DFT results

| formula | symmetry | system | functional | median free path ℓ of the phonons that carry heat [nm] | median group speed of heat-conducting phonon modes [km/s] | median lifetime of heat-carrying phonons [ps] |
|---|---|---|---|---|---|---|
| CuCo₄InSe₈ | F4̄3m, #216 | T/K = 300 | r2SCAN | 88 | 2.4 | 33 |
| Ba₂Ni₃O₈ | C2/m, #12 | T/K = 600 | r²SCAN+U | 18 | 2.8 | 6.3 |
| MgHfWO₆ | P4₂nm, #102 | T/K = 300 | r2SCAN | 35 | 2.9 | 8.3 |
| AlTeS3 | P21/c | at 300 K | r²SCAN+rVV10 | 7.6 | 1.7 | 5.5 |